Formula & Space group & Method & Formation enthalpy [eV per atom] \\
\hline
SnCsI₂Br perovskite & P4/mmm & rSCAN & -1.2 \\